{"formula": "zinc-blende GaAs", "case": "(Se_As + H_i) complex", "xc": "HSE06", "defect magnetic moment μ in the q = +2 state [μ_B]": 0, "defect magnetic moment μ in the q = 0 state [μ_B]": 0}
{"formula": "CuSeO4", "sg": "P21/m", "xc": "r²SCAN", "energy above hull (E_hull) [meV/atom]": 13, "cohesive energy [eV/atom]": 3.64, "ρ [g/cm3]": 4.69}